First-principles data

According to PBE, reidite (ZrSiO4) (biaxial ε∥ = +1%, (001) plane) has a strain component in the direction normal to (001) of -0.924 %.